Calculations on Mg on Hf's site next to interstitial Cu in monoclinic HfO2 (space group P21/c) (charge +2, spin 1/2, about C1 symmetry, nucleus: Hf with 7 O at 2.03 to 2.26 Å, 2.12 Å from the atom with the most spin) with r2SCAN on HSE06 geometries yield a net spin on the atom (in its Voronoi cell) of -0.014 electrons.
With r2SCAN+rVV10, we obtain for the reaction O-W(NtBu)2(NMe2)* + NH3 → O-W(NtBu)2(NH2)* + HNMe2 (co-reactant's ligand exchange; following O-H* + W(NtBu)2(NMe2)2 → O-W(NtBu)2(NMe2)* + HNMe2; the grafted W is bonded to one O of the surface) on α-cristobalite SiO2(101) surface with 4.9 single silanol groups/nm² (1.63 nm² cell) a highest occupied level of the slab (before the step, relative to vacuum) of -5.58 eV, a lowest unoccupied level of the slab (before the step, relative to vacuum) of -1.39 eV, a highest occupied level of the slab (after the step, with any gaseous product gone, relative to vacuum) of -5.94 eV and a lowest unoccupied level of the slab (after the step, with any gaseous product gone, relative to vacuum) of -1.69 eV.